First-principles data

A nanosheet of tantalum disulphide (2L, θ = 180°, S atop Ta) was studied in rev-vdW-DF2, where its E_vac − E_F equals 6.16 eV.